{"compound": "Bi2InSe4", "space_group": "R-3m, #166", "system": "(0001) facet", "method": "optB88-vdW", "workfunction [eV]": 5.3}
{"compound": "Ni2In-type GaMnNi", "system": "(10-13) facet", "method": "r2SCAN", "workfunction [eV]": 4.3}
{"compound": "BSb3Zr5", "space_group": "P6_3/mcm, #193", "system": "(0001) facet", "method": "r2SCAN", "workfunction [eV]": 3.2}
{"compound": "C2TiZr2", "space_group": "C2/m, #12", "system": "(010) facet", "method": "r2SCAN", "workfunction [eV]": 3.6}